CuPt-ordered In2AsP in R3m by r2SCAN and r2SCAN+rVV10 => static dielectric constant 14
PtAs2 in Pa-3 by HSE06 + SOC => intrinsic Seebeck coefficient at 600 K with DOS scattering -461 uV/K, intrinsic Seebeck coefficient at 900 K with DOS scattering -300 uV/K
tetragonal Ba3SiS5 in I4/mcm, for T = 300 K by r2SCAN+rVV10 => phonon thermal conductivity in the a direction inside one 100 nm grain 0.79 W/(m·K), lattice contribution to the thermal conductivity along b within one grain of size 100 nm 0.79 W/(m·K), κ_L along c in a single 100 nm grain 0.85 W/(m·K)
hexagonal ZnPdY in P-62m by r2SCAN => highest phonon energy ħω_max 22 meV